La2OSe2 (space group Cmc21, no. 36), (110) facet, film thickness 8.0 Å
functional: HSE
remark: doubtful: it includes the strain energy of another functional's geometry
surface energy per unit area: 0.77 J/m2

InAlSe2 (space group P-1), (100) surface, 14.8 Å film
functional: HISS
calculated E_g: 1.56 eV